DFT results

## Y3CuSiSe7 (P63)
r²SCAN results
remark: signs depend on the cell's orientation
d33 coefficient for second-harmonic generation: 9.10 pm/V
d31 coefficient for second-harmonic generation: 2.22 pm/V

## BaGaF5 (P2_12_12_1, orthorhombic)
r²SCAN results
remark: signs depend on the cell's orientation
d14 coefficient for second-harmonic generation: 0.10 pm/V

## Ca2In2O5 (Ima2, orthorhombic)
r²SCAN results
remark: signs depend on the cell's orientation
d31 coefficient for second-harmonic generation: -2.16 pm/V
d33 coefficient for second-harmonic generation: 1.40 pm/V
d32 coefficient for second-harmonic generation: -0.25 pm/V

## SrZnO2 (Pna21)
r²SCAN results
remark: signs depend on the cell's orientation
d31 coefficient for second-harmonic generation: -1.85 pm/V
d32 coefficient for second-harmonic generation: -1.39 pm/V
d33 coefficient for second-harmonic generation: 0.05 pm/V